| Compound | Space group | Method | Result |
|---|---|---|---|
| Sr3Pt8Ag | R3m | r²SCAN | Pt–Pt nearest-neighbor distance 2.70 Å; nearest-neighbour bond length d(Sr–Pt) 3.09 Å; nearest-neighbour bond length d(Pt–Ag) 3.11 Å |
| Cr3FeRh12 | P4/mmm, tetragonal | r²SCAN | nearest-neighbour bond length d(Cr–Rh) 2.66 Å; nearest-neighbour bond length d(Fe–Rh) 2.67 Å; Rh–Rh nearest-neighbor distance 2.67 Å |
| AgF4Na2 | P2_1/c, monoclinic | HSE06 | theoretical minimum direct band gap 3.13 eV |
| CuMgF4 | I4/mcm | r²SCAN | net spin moment 0.00 μB per atom |